DFT results

HSE06 hybrid DFT predicts that KWB3O8 (P1) has a theoretical smallest direct band-gap energy Eg,dir of 4.57 eV.
r2SCAN meta-GGA gives Cs2CdF4 (I4/mmm) an optical dielectric constant calculated with r2SCAN of 2.37.
DFT (PBEsol) predicts that NiPdSb2 (P-3m1) (wavelength: 300, thickness: 10) has a smallest eigenvalue of the plasma frequency tensor of 4.88 eV, a power reflection coefficient at 300 nm of 52 %, a −ε′/ε″ (300 nm) of 0.34, a lightness in CIE L*a*b* colour space of 82, a CIELAB red–green component of 3 and a b* of 12.
r2SCAN meta-GGA gives PrN2 (I4/mmm) a heat of formation of -0.82 eV atom⁻¹.
G0W0 with spin-orbit coupling predicts that GaGeSe (R-3m) has a theoretical E_gap of 1.26 eV.
DFT (PBEsol) predicts that Ta2MoH2 (C2) has a heat of formation of -0.15 eV atom⁻¹.
r2SCAN meta-GGA gives Mg2RhH6 (I4/m) a heat of formation of -0.27 eV atom⁻¹.
DFT (PBEsol) predicts that ThAuSi (P-6m2) has an Allen–Dynes logarithmic average frequency of 7.8 meV, a clean-limit London penetration depth of 83 nm, a clean-limit coherence length of 22 nm, a relative spread of the superconducting gap Δk across the Fermi surface of 22 % and a λep⟨(ħω)²⟩ of 187 meV².